| Compound | Symmetry | System | Method | Remark | Result |
|---|---|---|---|---|---|
| WSTe | R3m | freestanding sheet, 4 layers | r2SCAN+D3(BJ) | doubtful | electron effective mass 0.65 m_e |
| Cd4SnS5 | I4/mmm | (110) surface, 10.9 Å film | SOGGA | doubtful: it includes the strain energy of another functional's geometry | surface formation energy 0.35 J/m^2 |
| GdSnO | P4/nmm | neutral vacant Gd site (Va(Gd)), 24-atom cell, from the pure elements | DFT-PBEsol | - | defect formation energy 6.18 eV |
| Nb7V | I4/mmm | neutral vacant Nb site (Va(Nb)) (next to 12 Nb and 2 V), 32-atom cell | DFT-PBEsol | - | electronic density of states near the Fermi level (within about 0.4 eV) 1.374 states/eV per atom |
| Zn3SSe2 | I-4m2 | (100) surface plane, 3.9 Å film | HISS+SOC | doubtful: it includes the strain energy of another functional's geometry | surface formation energy 0.34 J/m^2 |
| Fe2Ni3Cu | P4/mmm | - | EAM (force field) | without LO-TO splitting | ω_max(Γ) 300 cm⁻¹ |
| HfWZn4 | F-43m | neutral antisite Hf on the Zn sublattice (Hf(Zn)), 24-atom cell, from the pure elements | PET-MAD-S 1.6 (machine-learned potential) | - | defect formation energy 1.27 eV |
| zinc-blende BeSe | F-43m | substitutional Ir on the Be site (Ir(Be)), 1 in 27 | r2SCAN+D3(BJ) | - | net spin magnetic moment per cell 3 μ_B; maximum site-projected spin moment 1.465 μ_B |
| Cu2SiTe3 | Cc | (010) surface plane, 12.5 Å film | DFT-HSE06 | - | calculated energy band gap 0.47 eV |
| Sr2NH | R-3m | - | GW (G0W0 from r2SCAN) | - | calculated energy band gap 2.58 eV |
| Pb4SSe2Te | P4/mmm | (110) surface plane, 9.2 Å film | r2SCAN+rVV10 | - | surface formation energy 0.33 J/m^2 |
| K2N2O5 | P1 | neutral vacant O site (Va(O)) (site 5 of 5), 54-atom cell | B3PW91 | - | calculated energy gap between occupied and unoccupied states 2.551 eV; net spin magnetic moment per cell 2 μ_B; maximum site-projected spin moment 0.905 μ_B |
| FeCo4Ni | P3m1 | (11-20) surface plane, 3.7 Å film | DFT-PBEsol | - | electronic density of states near the Fermi level (within about 0.2 eV) 1.346 states/eV per atom; maximum site-projected spin moment 2.909 μ_B |
| Hf5Ir3 | P63/mcm | substitutional Ti on the Hf site (Ti(Hf)) (8-fold site), 1 in 20 | DFT-r2SCAN | - | electronic density of states near the Fermi level (within about 0.4 eV) 0.841 states/eV per atom |
| HfS2Br2 | - | sheet | sX-LDA | - | calculated maximum bandgap in the neighbourhood of the Fermi energy 2.216 eV; calculated energy gap between occupied and unoccupied states 2.216 eV |
| CdSn4Te5 | I4/m | (100) surface, 14.8 Å film | MS1 | - | electronic density of states near the Fermi level (within about 0.2 eV) 0.104 states/eV per atom |